EAM (force field) run on CoNiPt [P3m1, no. 156], +1.5% equibiaxial strain in (11-20) finished: volume = 12.4 Å³/atom